Calculated properties

compound & space group & theory & magnetic moment per atom [μB per atom] \\
\hline
Ge1 Te1 Zr1 & P4/nmm, No. 129 & r²SCAN+D4 & 0.00 \\